Ti2NbGa (space group Fm-3m) by r2SCAN -> average volume per atom 16 Å3/atom